First-principles data

We ran r2SCAN+rVV10 on Fe₃CoB₂ (No. 42) and found that its total magnetic moment per atom is 1.39 μB/atom.